Simulation summary

Calculations on HfTaB4 in Immm, #71 with DFT (PBEsol) yield a density of 11.92 g/cm³, a mean distance to the nearest neighbour of 2.012 Å, a lattice constant a of 3.111 Å, a lattice constant b of 5.376 Å, a lattice constant c of 6.711 Å and a mean distance from Hf to its 12 nearest neighbours of 2.456 Å.